HSE06, on the structure from r²SCAN+rVV10 predicts that monoclinic Cr2TiO8 (space group C2/m, monoclinic) has an electronic permittivity in HSE06 of 4.85. HSE06, on the structure from r²SCAN gives monoclinic RbTaO3 an electronic permittivity in HSE06 of 3.31.